Calculated properties

| Formula | Case | Functional | Remark | Adsorption energy for molecular (undissociated) adsorption, negative if favourable [eV] |
|---|---|---|---|---|
| wurtzite CoO(0001) with 5.7 bridging OH per nm² (a model of cobalt's native oxide), carrying the product of O-H* + Mo(NMe2)4 → O-Mo(NMe2)3* + HNMe2 | H2 adsorbed, 1.40 nm² surface unit cell | HSE06-D3(BJ)//r2SCAN+rVV10 | not checked against measurements; the precursor's own reaction is doubtful; the reference surface relaxed to a lower form | -0.13 |
| Cl-covered Si₀.₅Ge₀.₅(100)-(2×1) in which both atoms of every dimer carry one Cl each | Si3H8 adsorbed, 1.22 nm² surface unit cell | r2SCAN+rVV10 | not checked against measurements; one random arrangement of the alloy | -0.32 |
| clean (0001) facet of Ru | bis(ethylcyclopentadienyl)ruthenium adsorbed on a full inhibitor layer of pinacolborane (bound by HBpin → BC6H12O2* + ½ H2; 2.5 per nm²), less one molecule per cell,, 1.57 nm² surface unit cell | optB88-vdW//r2SCAN+rVV10 | not checked against measurements | -0.53 |
| clean (111) facet of Rh | tricarbonyl(trimethylenemethane)ruthenium adsorbed on a full inhibitor layer of (dimethylamino)trimethylsilane (bound by SiMe3(NMe2) → SiC5H14N* + ½ H2; 2.0 per nm²), less one molecule per cell,, 0.99 nm² surface unit cell | optB88-vdW//r2SCAN+rVV10 | not checked against measurements; crowded by its periodic images; its electronic state is in doubt; r2SCAN+rVV10's magnetism here may be an artefact; the inhibitors move aside, over an unknown barrier | -2.73 |
| bare TiN(100) | MoCl5 adsorbed on a full inhibitor layer of octylphosphonic acid (bound by OctPO3H2 → PC8H18O3* + ½ H2; 5.0 per nm²), 1.78 nm² cell | rev-vdW-DF2//r2SCAN+rVV10 | not checked against measurements; the adsorbed precursor is ionized, so this holds only at about one per cell | -0.87 |
| a-WO₃ surface (4.1 OH nm⁻²) representing the native oxide of tungsten | MoCl5 adsorbed on a full inhibitor layer of 3-hexyne (bound by hexyne + H* → C6H11*; 2.7 per nm²), less one molecule per cell,, 1.46 nm² surface unit cell | optB88-vdW//r2SCAN+rVV10 | not checked against measurements; one patch of a glass that a learned potential made | -1.04 |
| clean (110) facet of W | tricarbonyl(cycloheptatriene)molybdenum adsorbed on a full inhibitor layer of pyridine (bound by pyridine → C5H4N* + ½ H2; 4.7 per nm²), 1.48 nm² surface unit cell | r2SCAN+rVV10 | not checked against measurements | -0.62 |
| hydroxylated (1̄11) surface of monoclinic HfO₂ with terminal and bridging OH coverages of 2.3 and 2.3 nm⁻², respectively | MoO2Cl2 adsorbed on a full inhibitor layer of aniline (bound by aniline + OH* → C6H6N* + H2O; 4.6 per nm²), 1.31 nm² surface unit cell | r2SCAN+rVV10 | not checked against measurements | -0.32 |
| hydroxylated (0001) face of hexagonal La₂O₃ at an areal OH density of 10.0 nm⁻² | MoO2Cl2 adsorbed on a full inhibitor layer of butanethiol (bound by BuSH + OH* → C4H9S* + H2O; 5.8 per nm²), 1.20 nm² surface unit cell | r2SCAN+rVV10 | not checked against measurements; the slab has a lower form; the surface has many forms, and lower ones may exist | -0.32 |
| clean (111) facet of Pt | H2 adsorbed on a full inhibitor layer of acetylacetone (enol) (bound by Hacac → C5H7O2* + ½ H2; 2.4 per nm²), 1.67 nm² surface unit cell | r2SCAN+rVV10 | this method missed its lab check on layers' densities and losses | -0.06 |
| clean (110) facet of Mo | Mo(CO)6 adsorbed on a full inhibitor layer of N,N-dimethylaniline (bound by PhNMe2 → C8H10N* + ½ H2; 2.0 per nm²), 1.54 nm² surface unit cell | r2SCAN+rVV10 | not checked against measurements | -0.62 |
| amorphous SiO₂ with 4.1 OH per 100 Å² of surface | bis(cyclopentadienyl)dihydridomolybdenum adsorbed on a full inhibitor layer of acetic acid (bound by AcOH + OH* → C2H3O2* + H2O; 3.4 per nm²), less one molecule per cell,, 1.45 nm² surface unit cell | ωB97M-V//r2SCAN+rVV10 | not checked against measurements; one patch of a glass that a learned potential made; the slab has a lower form | -0.74 |
| Ge(100)-(2×1), with one H on each dimer atom | HfCl4 adsorbed, 1.28 nm² cell | rev-vdW-DF2//r2SCAN+rVV10 | not checked against measurements | -0.46 |
| bare Cu(111) | HfCl4 adsorbed on a full inhibitor layer of 1,3-diisopropylimidazol-2-ylidene (bound by IiPr → IiPr*; 1.3 per nm²), 1.48 nm² cell | optB88-vdW//r2SCAN+rVV10 | not checked against measurements; it binds more strongly between the inhibitors | -0.68 |
| amorphous Si₃N₄ with 4.3×10¹⁴ cm⁻² NH₂ and 4.3×10¹⁴ cm⁻² NH | tetrakis(dimethylamido)hafnium adsorbed on a full inhibitor layer of octylphosphonic acid (bound by OctPO3H2 + NH2* → PC8H18O3* + NH3; 4.3 per nm²), less one molecule per cell,, 1.16 nm² surface unit cell | rev-vdW-DF2//r2SCAN+rVV10 | not checked against measurements; one patch of a glass that a learned potential made; the reference layer relaxed to a lower form; the slab has a lower form | -0.60 |
| Cu₂O(100) with 5.6 μ-OH per square nanometre (modelling native copper oxide) carrying the O-MoF₅* from O-H* + MoF₆ → O-MoF₅* + HF | H2 adsorbed, 1.43 nm² surface unit cell | optB88-vdW//r2SCAN+rVV10 | not checked against measurements; the precursor's own reaction is doubtful | -0.07 |